Simulation summary

r2SCAN meta-GGA run on amorphous InGaZnO4 with a low mass density of 4.75 g cm⁻³, O atom (bonded to 1 In, 1 Ga and 1 Zn; 3.68 Å from the defect) at interstitial H (charge +1; as a hydroxyl; nearest metals In at 2.6 Å, In at 2.6 Å, Zn at 3.7 Å, Zn at 3.7 Å and Zn at 3.8 Å) (remark: not checked against measurements; a learned potential made the glass; without the cell's charged background, about 0.2 eV higher per unit of positive charge; with the core hole its sign may differ) finished: ΔEB(O 1s, initial state) with respect to the pristine-film O average = 0.11 eV, defect-induced initial-state shift in the O 1s binding energy of the same atom = -0.04 eV